Se_Br in vacancy-ordered double perovskite Br6Cs2Sn (Fm-3m) (16.7% Se) was studied in SCAN, where its M_tot per cell equals 1 μ_B and its largest local magnetic moment (spin contribution) equals 0.512 μ_B. Within DFT-r2SCAN, V_Ta^{×} in ordered LiTa0.5Nb0.5O3 (R3) (40-atom cell) is found to have a M_tot per cell of 5.001 μ_B and a largest local magnetic moment (spin contribution) of 0.885 μ_B. Sb_Se (4-fold site) in F2K4Se2Sr (P4/mmm) (12.5% Sb) was studied in PBEsol+D3 (remark: doubtful: it relaxed to a cell whose proportions differ from the given one's by over 8%), where its M_tot per cell equals 1 μ_B and its largest local magnetic moment (spin contribution) equals 0.668 μ_B. N substituting for O (site 1 of 3) in ScLuAl2O6 (P-3m1) (1 in 18) was studied in DFT-PBEsol, where its M_tot per cell equals 1 μ_B and its largest local magnetic moment (spin contribution) equals 0.596 μ_B. As_Ge (3-fold site) in CGe2Si2Sn (P3m1) (under -2% of biaxial strain in the (0001) plane (on the ordered crystal's own axes), 1 in 8) was studied in HSEsol (remark: doubtful), where its M_tot per cell equals 0.000 μ_B and its largest local magnetic moment (spin contribution) equals 0.001 μ_B. N_O (site 2 of 4) in ordered Hf0.5Zr0.5O2 (P21) (6.25% N) was studied in DFT (LDA), where its M_tot per cell equals 1 μ_B and its largest local magnetic moment (spin contribution) equals 0.553 μ_B. Ta substituting for W (site 4 of 4) in W4S7Te (P3m1) (1 in 12) was studied in DFT-PBEsol (remark: doubtful), where its M_tot per cell equals 0.090 μ_B and its largest local magnetic moment (spin contribution) equals 0.023 μ_B. Within HSE03, a neutral Hf vacancy in Hf2ZrSe6 (R-3) (36-atom cell) is found to have a M_tot per cell of 2 μ_B and a largest local magnetic moment (spin contribution) of 0.081 μ_B. Se_Cl (next to 6 K) in potassium sodium chloride (K2NaCl3) (P-3m1) (under +1.5% of biaxial strain in the (0001) plane ({111} on the underlying cubic axes), 16.7% Se) was studied in BLYP, where its M_tot per cell equals 1 μ_B and its largest local magnetic moment (spin contribution) equals 0.814 μ_B. I substituting for Se (site 2 of 3) in a sheet of W2Mo2S5Se3 (16.7% I) was studied in DFT-PBEsol (remark: doubtful: the cell may not be fully relaxed), where its M_tot per cell equals 0.333 μ_B and its largest local magnetic moment (spin contribution) equals 0.153 μ_B. Within DFT-HSE06, Ta_Os in erlichmanite (OsS2) (25% Ta) (remark: doubtful) is found to have a M_tot per cell of 0.407 μ_B and a largest local magnetic moment (spin contribution) of 0.162 μ_B. Within DFT-r2SCAN, a neutral Li interstitial in ZrPtSi (F-43m) (24-atom cell) (remark: doubtful) is found to have a M_tot per cell of 0.255 μ_B and a largest local magnetic moment (spin contribution) of 0.013 μ_B.